Calculated properties

Within PBE, C substituting for N in TaN (P-62m) (1 in 18) is found to have a density of states within about 0.4 eV of the Fermi energy of 0.088 states/eV per atom.